| Crystal | Symmetry | Case | Theory | Remark | Result |
|---|---|---|---|---|---|
| LaIr4Zn8 | C2/m | Hg substituting for Zn (next to 4 Ir and 6 Zn), 1 in 16 | vdW-DF-C09 | doubtful: it includes the strain energy of another functional's geometry | substitution energy 0.73 eV |
| Bi2AlGaO6 | Pcc2 | - | mBEEF | doubtful: it includes the strain energy of another functional's geometry | formation energy -1.99 eV per atom |
| TiNb2TaCo4Si4 | Pmm2 | - | HSE | - | formation energy -0.13 eV per atom |
| TiWMo2Se4Te4 | Cm | - | HSE06+D3(BJ) | - | calculated band gap 0.00 eV |
| CaSbO4 | P-1 | S dopant on an O site (S_O) (site 2 of 4), 1 in 16 | r²SCAN | - | calculated widest gap near the Fermi level 3.057 eV; calculated gap between filled and empty levels 3.057 eV |
| B1 PbSe | - | Te dopant on a Pb site (Te_Pb), 1 in 16 | GGA-PBEsol | doubtful | net spin moment of the cell 0.250 μB; largest spin moment on one atom 0.090 μB |
| cubic Laves phase LaPt2 | - | - | WC | - | density of states within about 0.4 eV of the Fermi level 0.508 states/eV per atom |
| Pt2SnBi | - | film with its surfaces parallel to the (001) planes, about 15 Å thick ({10-10} on the underlying hexagonal axes), with Sb for the outermost Bi | r²SCAN | - | calculated band gap 0.00 eV |
| BaIr2In5 | Immm | (010) surface, 11.8 Å film | DFT-LDA | - | work function 3.71 eV |
| Ta5Mo3 | P4/mmm | - | r²SCAN | - | formation energy -0.17 eV per atom |
| Lu5Sn3 | P63/mcm | - | GGA-PBEsol | - | lattice constant a 8.644 Å; lattice constant c 6.274 Å |
| In6P3As2Sb | P1 | neutral P on the As site (P_As) (site 1 of 2), 36-atom cell, from the pure elements | r²SCAN | - | formation energy 0.04 eV |
| Ba5Au2O8 | I4/mmm | - | SevenNet-l3i5+D3(BJ) (machine-learned potential) | - | elastic constant C44 27.88 GPa; Poisson's ratio (Hill average) 0.315; longitudinal speed of sound in a polycrystal 4.077 km/s; transverse speed of sound in a polycrystal 2.120 km/s; elastic Debye temperature 270.7 K |
| CaAgF4 | I41/a | - | r²SCAN | - | calculated band gap 0.00 eV |
| Co2Cu3NiAl6 | Pm | - | GGA-PBEsol | - | volume 12.1 Å³ per atom |
| gamma-Nb5Si3 | - | - | HISS | - | density of states within about 0.4 eV of the Fermi level 0.465 states/eV per atom |
| SrLaAuSTe2 | Cmcm | - | r²SCAN | - | lattice constant a 4.415 Å; lattice constant b 14.66 Å; lattice constant c 10.92 Å |
| AlN | - | vanadium dopant on an Al site, 1 in 36 | HSE | - | calculated gap between filled and empty levels 3.504 eV; net spin moment of the cell 2 μB; largest spin moment on one atom 1.604 μB |
| Ti2Ag | I4/mmm | Cd substituting for Ti, 5.56% Cd | DFT-LDA | - | density of states within about 0.4 eV of the Fermi level 0.839 states/eV per atom |
| α-SrUO4 | - | - | HISS+SOC | doubtful | electron effective mass 4.76 electron masses |
| VNi2Zn3 | P4/mmm | - | DFT-LDA | - | density of states within about 0.4 eV of the Fermi level 0.633 states/eV per atom |
| BaSbO3 | R-3 | - | GGA-PBEsol | doubtful | hole mass (harmonic mean over directions) 0.622 m_e |
| Cu2Al | Cmcm | (001) surface, 8.5 Å film | r²SCAN | - | density of states within about 0.2 eV of the Fermi level 0.358 states/eV per atom |
| MoInO4 | Cmmm | - | r²SCAN | - | formation energy -1.96 eV per atom |
| FeCo4Ni3 | Pm | - | r²SCAN | - | density of states within about 0.4 eV of the Fermi level 0.909 states/eV per atom; spin polarisation near the Fermi level -69.41 %; largest spin moment on one atom 2.913 μB |
| Ca2Pd4Ge3Si | C222 | Zr substituting for Ca, 1 in 6 | r²SCAN | - | lattice constant a 5.924 Å; lattice constant b 5.995 Å; lattice constant c 10.21 Å; mean distance from the doped site to its 16 nearest neighbours 3.239 Å; change in volume per atom -1.427 % |
| L12 AuCu3 | - | Fe dopant on a Cu site (Fe_Cu), 1 in 24 | MACE-MPA-0 (machine-learned potential) | - | substitution energy 0.71 eV |
| TiNiGe | - | (110) film, about 8 Å thick (on the ordered crystal's own axes) | GGA-PBEsol | - | lattice constant a 3.954 Å; lattice constant b 5.592 Å; mean distance to the nearest neighbour 2.356 Å; height between the outermost atoms 5.879 Å |
| Sc3FeAg2 | Cmmm | - | r²SCAN | - | volume 18.2 Å³ per atom |
| Sn3P4 | R-3m | - | r²SCAN | - | density of states within about 0.4 eV of the Fermi level 0.227 states/eV per atom |
| Ca2NiZn7 | C222 | Au dopant on a Zn site (Au_Zn) (site 2 of 5), 1 in 21 | r²SCAN+rVV10 | doubtful | density of states within about 0.4 eV of the Fermi level 0.437 states/eV per atom |
| Cd6S4SeTe | P3m1 | neutral vacancy on the Cd sublattice (V_Cd) (site 4 of 6), 36-atom cell, from the pure elements | GGA-PBEsol | - | formation energy 3.05 eV |